| Formula | Space group | System | Method | Remark | Result |
|---|---|---|---|---|---|
| (110)-oriented cubic MgZrNi₂ surface | Fm-3m, no. 225 | 6.6 Å thick film | BEEF-vdW | - | DOS near EF (about ±0.2 eV) 0.751 states/eV per atom |
| Ga4AlAs5 | Imm2 | (100) surface, 6.0 Å film | DFT-r2SCAN | - | surface energy γ 0.80 J/m^2 |
| (100)-oriented tetragonal Ta₃Mo₅ surface | I4/mmm, no. 139 | 4.5 Å thick film | DFT-HSE06 | - | E_vac − EF 4.57 eV |
| (0001)-oriented hexagonal MgAg₃Zn₃ surface | P6₃/m, no. 176 | 9.0 Å thick film | DFT (LDA) | - | calculated band-gap energy 0.00 eV |
| monoclinic Sn₂Ge₇Si₃ | Cm, no. 8 | Bi at the Sn position (next to 3 Ge and 1 Si), sublattice concentration 1/6 | DFT-r2SCAN | - | lattice parameter a 15.20 Å; lattice parameter b 4.088 Å; unit-cell parameter c 9.718 Å; mean distance between the dopant and its 4 nearest neighbours 2.680 Å; volumetric strain based on volume per atom 1.095 % |
| orthorhombic ScCu₂AlGa₂ | Cccm, no. 66 | - | DFT-PBEsol | - | bulk elastic modulus 109 GPa |
| (10-10)-oriented hexagonal Pd₆Cu₂Ge surface | P-62m, no. 189 | 12.5 Å thick film | r2SCAN+D3(BJ)+SOC | - | E_vac − EF 4.72 eV |
| tetragonal MgCu₅O₈ | I-4m2, no. 119 | Au at the Cu position (4-fold site), sublattice concentration 1/10 | N12 | not the ground state | DOS near EF (about ±0.4 eV) 1.068 states/eV per atom; net spin magnetization integrated over the cell 0.004 μ_B; max. atomic spin moment ms 0.002 μ_B |
| orthorhombic Sc₄ZrNi₂Bi | Fmmm, no. 69 | Mg at the Bi position, sublattice concentration 1/4 | r2SCAN+SOC | doubtful: it includes the strain energy of another functional's geometry | energy of substitution 2.15 eV |
| Cu2ZnSnS4 | I-4 | Ge substituting for Zn, 1 in 4 | DFT-HSE06 | - | calculated max. energy gap near EF 0.945 eV; calculated energy gap between occupied and unoccupied states 0.945 eV |
| (001)-oriented monoclinic Y₂SnTe₄ surface | C2/m, no. 12 | 6.8 Å thick film | DFT-r2SCAN | - | surface energy γ 0.96 J/m^2 |
| (110)-oriented zinc blende LiCl surface | - | 11.5 Å thick film | DFT-PBEsol | - | electron affinity 1.72 eV |
| tetragonal WPt₂Cu | P4/mmm, no. 123 | - | PET-MAD-S 1.6 (machine-learned potential) | - | bulk elastic modulus 212 GPa |
| triclinic AuCoF₆ | P-1, no. 2 | 2D sheet, layer number N = 1 | HSE12 | - | max. atomic spin moment ms 3.270 μ_B |
| trigonal Li₂Nb₂Se₃S | P3m1, no. 156 | - | r2SCAN+D3(BJ)-ATM | - | E_form -1.34 eV/atom |
| CaMg2Rh | Cmcm | neutral Rh-on-Mg antisite, 32-atom cell | DFT-r2SCAN | - | average outward relaxation of the first-neighbor shell around the defect -0.065 Å; maximum atomic displacement in the host lattice 0.143 Å |